Simulation summary

GaScMgO4 [No. 160] by PBE => lattice constant a 3.330 Å, lattice constant c 25.30 Å, density 4.163 g/cm³, mean distance to the nearest neighbour 1.990 Å, shortest distance from Mg to its first shell of neighbours 1.981 Å, longest distance from Mg to its first shell of neighbours 2.009 Å
WSSe, sheet by LDA (remark: doubtful) => electron affinity 3.66 eV
Si2CGe [P3m1], +1% biaxial strain in the (0001) plane by r2SCAN => density of states within about 0.4 eV of the Fermi level 0.194 states/eV per atom
Sr8Sb4OH2 [No. 139] by MACE-MPA-0 (machine-learned potential) => shear modulus (Hill average) 27.09 GPa, Young's modulus (Hill average) 65.65 GPa, elastic constant C11 74.52 GPa, elastic constant C12 20.00 GPa, elastic constant C13 16.14 GPa, elastic constant C33 88.67 GPa
dhcp Pd [P63/mmc] by PBEsol => density of states within about 0.2 eV of the Fermi level 2.194 states/eV per atom
Pb2HfTiO6 [Pmm2], +0.5% biaxial strain in the (100) plane by PBEsol => volume 13.4 Å³ per atom
Sn5Si [No. 164] by PBEsol => volume 32.2 Å³ per atom
wurtzite InN [No. 186] by r2SCAN => formation energy -0.10 eV per atom [experiment: formation enthalpy -4.8 kcal/mol (298 K)]